First-principles data

Within r2SCAN+rVV10, Fm-3m Al(110) on Cmce LaOS(111) (remark: this method failed a lab check: work of separation) is found to have a separation work of 1.35 J/m². Within r2SCAN+rVV10, Pm-3m KTaO3(100) on Fd-3m Si(110), fit 2 is found to have a separation work of 1.13 J/m², a shortest interatomic distance across the interface of 1.67 Å and a dipole potential step across the interface of -2.95 eV. a trigonal Mg4Ta2O9(0001)/monoclinic La2SiO5(010) stack was studied in r2SCAN+rVV10, where its separation work equals 1.15 J/m², its shortest interatomic distance across the interface equals 1.87 Å and its dipole potential step across the interface equals -0.289 eV. a cubic TmTl(111)/cubic Ca(111) stack was studied in r2SCAN+rVV10, where its separation work equals 1.61 J/m², its shortest interatomic distance across the interface equals 2.95 Å and its contact potential difference V_CPD equals 1.15 eV.